* Li7VO6 in R3: PET-OMat-S (machine-learned potential) frequency of the lowest Γ-point optical mode (negative values denote imaginary frequencies) 174.2 cm⁻¹
* B2 NiMn, (001)-plane biaxial strain: +2%: PBEsol (remark: doubtful) energy relative to the unstrained structure 3.067 meV/atom
* 4H-Ge: PBEsol (remark: without LO-TO splitting) highest-frequency Γ mode without LO–TO splitting 286 cm⁻¹ [lab value: Ge (diamond, Fd-3m): highest zone-centre phonon 300.7 cm⁻¹ (single crystal, 298 K, Raman scattering)]
* tetragonal BaC2: PET-OMAD-S (machine-learned potential) atomic volume 22.3 Å3/atom
* Ti3NbB4 in Pm, (010) plane strained biaxially by -3.6%, remaining dimensions unchanged: PBEsol electronic DOS in a window of about ±0.2 eV centered on the Fermi energy 0.444 states/eV per atom
* Sn3Si in P-4m2, +0.8% [110] uniaxial strain: r²SCAN energy relative to the unstrained structure 0.313 meV/atom, uniaxial stress (tension positive) 0.461 GPa
* rock-salt HfC in Fm-3m: PBE lattice constant a 4.647 Å, crystal density 12.61 g/cm³, average nearest-neighbour interatomic distance 2.323 Å [lab value: a = 4.641 Å, density 12.67 g/cm³ (fcc)]
* W4N3 in I4/mmm: MS2 electronic DOS in a window of about ±0.2 eV centered on the Fermi energy 0.664 states/eV per atom
* ZrCl, freestanding sheet, under an in-plane biaxial strain of +1.6%: PBE work function Φ 3.76 eV
* Cs2LiVO4 in Cmc2_1: PBE+U theoretical band gap on the k-point mesh, which may exceed the true gap (0 if below 0.1 eV) 4.00 eV
* MoMnPb4 in P6_222: PBE atomic volume 23.5 Å3/atom
* AuCuSn2 in Pnnm, +2% [010] uniaxial strain: r²SCAN lattice constant a 5.254 Å, b lattice parameter 7.435 Å, lattice constant c 4.296 Å, crystal density 9.855 g/cm³, average nearest-neighbour interatomic distance 2.685 Å, shortest Cu–neighbor distance in the first coordination shell 2.627 Å